Calculated properties

compound  symmetry  case  functional  remark  energy of formation [eV]
TiCoSi  P4/nmm  neutral Co vacancy, 24-atom cell, from the pure elements  DFT-HSE06  doubtful: it includes the strain energy of another functional's geometry  2.03